Simulation summary

We ran DFT-PBEsol on the band of the Si-O stretch of OH bonded to Si (mixed with the bend of OH bonded to Si; motion of the slab's own bonds; the lower in wavenumber of 2 such; 2 modes per cell) at the reacting site before the step O-SiMe3* + SiH(NMe2)3 → O-SiH(NMe2)2* + SiMe3(NMe2) (earlier: SiMe3(NMe2) binds at O-H and loses NMe2 as HNMe2) on OH-terminated α-cristobalite SiO2(101) with 4.9 single Si-OH groups per nm² (A_cell = 1.6 nm²) and found that its average length of the stretching bonds is 1.643 angstrom.